crystal; case; functional; remark; result
gaseous Mo(MeCp); name: (methylcyclopentadienyl)molybdenum; ωB97M-V//ωB97X-D3(BJ); -; "doublet energy relative to the sextet without ZPE or thermal corrections 0.16 eV; electronic energy of the S = 3/2 state relative to the S = 5/2 state 0.25 eV"
gaseous FeF2(CO)4⁺; sextet, cation of: tetracarbonyldifluoroiron; B2GP-PLYP-D3(BJ)//ωB97X-D3(BJ); a ground state's spin is unsure; doublet energy relative to the sextet without ZPE or thermal corrections 0.57 eV